Calculated properties

Pt$_2$Pd$_7$ (space group P-62m), (10-10) facet, 13.1 Å slab / HISS / calculated energy gap: 0.00 eV